First-principles data

amorphous In-Zn oxide (In:Zn = 1:3), In atom (with a share of the trapped electrons; neighbours O at 2.13, 2.25, 2.25 and 2.27 Å; nearest metal Zn at 2.70 Å; 4.24 Å from the defect) at interstitial H (charge -1; as a hydroxyl; nearest metals Zn at 2.2 Å, Zn at 2.3 Å, In at 2.5 Å, In at 2.6 Å and In at 2.6 Å) by LAK on r2SCAN geometries (remark: such values missed their lab check, which had only other elements; a learned potential made the glass; it may ionize in a larger cell; metals trap two of the electrons, and in HSE06 such forms are almost never as stable as charge +1; includes a lasting rearrangement of the glass; the sign means little, as η is near 1) => ¹¹⁵In nuclear quadrupole coupling constant (C_Q) -257 MHz, EFG asymmetry parameter η 0.90